DFT results

| Crystal | Symmetry | Case | Method | Remark | Result |
|---|---|---|---|---|---|
| zinc-blende CdTe | F-43m | Ru on Cd's site, charge +2, atom: Cd with 4 Te at 2.81 to 2.97 Å, 4.6 Å from the defect | DFT (r2SCAN) | - | ground-state q_Bader(Cd) 0.59 e; change in Cd Bader charge relative to the perfect crystal -0.01 e |
| cubic NiAl | Pm-3m | vacancy-mediated Cd diffusion, on the Al sublattice, in a pair with one Al vacancy | DFT (r2SCAN) | in the lowest pair an atom of Ni has filled the Al vacancy and left its own site empty | Bader charge on Cd in the most stable configuration -0.07 e; μ(Cd) in the lowest-energy state 0 μ_B; defect relaxation volume in the ground state -0.9 Å³; minimum Cd-Ni distance in the ground state 2.58 Å; minimum Cd-Al distance in the ground state 2.78 Å |
| NbSi2 | P6222 | Cd on Nb's site | DFT (r2SCAN) | - | QTAIM atomic charge q(Cd) 0.26 e; local magnetic moment on Cd 0 μ_B; Ω_rel 6.2 Å³; shortest Cd-Si interatomic distance 2.70 Å; shortest Cd-Nb interatomic distance 3.24 Å |
| ZrN | Fm-3m | Cd on N's site | DFT (r2SCAN) | - | QTAIM atomic charge q(Cd) -1.28 e; local magnetic moment on Cd 0 μ_B; Ω_rel 19.0 Å³; shortest Cd-Zr interatomic distance 2.54 Å; shortest Cd-N interatomic distance 3.29 Å |
| cubic Rh | Fm-3m | vacancy-mediated Cd diffusion, on the Rh sublattice, in a pair with one Rh vacancy | DFT (r2SCAN) | - | Bader charge on Cd in the most stable configuration 0.45 e; μ(Cd) in the lowest-energy state 0 μ_B; defect relaxation volume in the ground state 0.1 Å³; minimum Cd-Rh distance in the ground state 2.69 Å |